DFT results

| formula | system | theory | remark | result |
|---|---|---|---|---|
| amorphous Ta2O5 with 4.7 OH/nm² | reaction O-HfCl3* + H2O → O-HfCl2(OH)* + HCl (co-reactant's ligand exchange; following O-H* + HfCl4 → O-HfCl3* + HCl; the grafted Hf is bonded to two O and one OH of the surface), in-plane supercell area 1.27 nm² | RPBE//r2SCAN+rVV10 | not checked against measurements; one patch of a glass that a learned potential made; other bonds change too | reaction energy after desorption of the gaseous product, relative to the separated reactants 0.26 eV; pre-desorption reaction energy, from separated reactants to adsorbed products 0.13 eV; desorption energy of the volatile product 0.13 eV |
| silicon-rich hydrogenated amorphous silicon nitride (SiN:H) with 13% H (modelled as Si52N56H16) | reaction Si-N + NH3 → Si-NH2 + H-N of one molecule with one Si-N bond, at one 1.75 Å bond picked as typical, with the attacked Si bonded to 4 N, and the leaving N to 3 Si at angles of 118° and 127° to the bond | PBE0-D3(BJ) on r2SCAN+rVV10 geometries | the same calculation in r2SCAN+rVV10 missed its lab check on reaction energies; the glass is a bond-switching model; the attacked bond doesn't fully break | reaction energy relative to the gas-phase molecule and the pristine glass (negative = exothermic) 1.62 eV |
| H–N bond cleavage in adsorbed NH, leaving H* and N*, on Mo3Si(110) with Si termination | - | optB88-vdW//rev-vdW-DF2 | not checked against measurements | reaction energy for separately adsorbed reactants and products 0.79 eV |
| Si(100)-(2×1) slab fully Cl-capped at the dimers, one Cl per dimer atom | etch step (*Si)2SiCl2 + Cl(g) → (*Si)SiCl3 + *Si• (Cl• breaking the Si-Si back bond; once the site has reacted with 1 Cl2), 1.18 nm² slab cell | HSE06-D3(BJ)//r2SCAN+rVV10 | not checked against measurements; includes the strain of a crowded layer; the path was followed in a higher electronic state; without the halogen atom's spin-orbit coupling | ΔE from the separated reactants to the product -2.57 eV |
| decomposition of adsorbed CH3OH to adsorbed CH3 and adsorbed OH on Al/Ir-terminated IrAl(110) | - | optB88-vdW//rev-vdW-DF2 | not checked against measurements | reaction energy for separately adsorbed reactants and products -0.56 eV |
| bond scission step SiIN(C(CH3)(NCH3))(CH3)* → SiN(C(CH3)(NCH3))(CH3)* + I* on the Si termination of CoSi2(111) | - | rev-vdW-DF2 | not checked against measurements | reaction energy for separately adsorbed reactants and products -0.40 eV |
| otherwise bare Si(001)-2×1 with one P atom in the nearest like top site that isn't bonded to the site | reaction BH2* → BH* + H* (decomposition of an adsorbed fragment; the group's H moves to a surface Si atom that is three or more bonds from its site, and its B atom bonds to a surface Si atom that is two bonds from its site) at the two atoms of one dimer (Si-BH2 and Si-H), in-plane supercell area 2.36 nm² | RPBE//r2SCAN+rVV10 | not checked against measurements; a bare dimer is flat rather than buckled in some state; the surface rearranged as it relaxed | reaction energy (negative = exothermic) -0.23 eV; reaction energy into the product at the optimal site identified -0.61 eV |
| amorphous Al2O3 with 7.2 OH/nm² | reaction [C4H12NSi]* + Mo(CO)6 → [C4H12NSi]Mo(CO)5* + CO at a full inhibitor layer of bis(dimethylamino)dimethylsilane (bound by SiMe2(NMe2)2 + H* → SiC4H12N* + C2H7N; 1.8 per nm²), in-plane cell area 1.11 nm² | ωB97M-V//r2SCAN+rVV10 | not checked against measurements; one patch of a glass that a learned potential made; the slab has a lower form | ΔE_rxn (separated reactants → adsorbed products) 0.20 eV; overall energy change of reaction from isolated reactants to isolated products 0.40 eV |
| amorphous SiO2 with 4.1 OH per nm² | reaction [C5H7O2]* + MoF6 → F* + [C5H7O2]MoF5* at a full inhibitor layer of acetylacetone (enol) (bound by Hacac → C5H7O2* + H*; 0.7 per nm²), 1.45 nm² cell | r2SCAN+rVV10 | not checked against measurements; a product has no bond to the surface, and might desorb; one patch of a glass that a learned potential made; other bonds change too; the slab has a lower form | ΔE_rxn (separated reactants → adsorbed products) -0.89 eV |
| the reaction SiF2CH3* → SiFCH3* + F* on Si-terminated NiSi2(111) | - | optB88-vdW//rev-vdW-DF2 | not checked against measurements | reaction energy for separately adsorbed reactants and products 0.35 eV |
| NH* dissociation to H* and N* on the Co(0001) surface | - | r2SCAN+rVV10//rev-vdW-DF2 | not checked against measurements | reaction energy for separately adsorbed reactants and products 0.38 eV |
| reaction Pt(CH3)2* + H* → Pt(CH3)* + CH4* on the Pt(111) surface | - | optB88-vdW//rev-vdW-DF2 | this method puts whole depositions too far uphill | reaction energy for separately adsorbed reactants and products 0.01 eV |